First-principles data

In2AlSbAs2 (space group Cm); DFT (r2SCAN); mean distance d_avg of the 4 nearest atoms from the Sb site: 2.762 angstrom
ordered In0.625Al0.375Sb (space group Cm); hybrid DFT (HSE06); mean distance d_avg of the 4 nearest atoms from the Sb site: 2.773 angstrom
InGaAlSb3 (space group Cc); DFT (r2SCAN); mean distance d_avg of the 4 nearest atoms from the Sb site: 2.723 angstrom
ordered AlSb0.6As0.4 (space group Cm); DFT (r2SCAN); mean distance d_avg of the 4 nearest atoms from the Sb site: 2.650 angstrom
Zn4SbPN6 (space group Cm); hybrid DFT (HSE06); mean distance d_avg of the 4 nearest atoms from the Sb site: 1.974 angstrom
ordered In0.25Ga0.5Al0.25Sb0.5As0.5 (space group Cm); DFT (r2SCAN); mean distance d_avg of the 4 nearest atoms from the Sb site: 2.688 angstrom
SbNO (space group Cc); DFT (r2SCAN); mean distance d_avg of the 4 nearest atoms from the Sb site: 1.940 angstrom
In2Ga5Sb4As3 (space group Cm); DFT (r2SCAN); mean distance d_avg of the 4 nearest atoms from the Sb site: 2.682 angstrom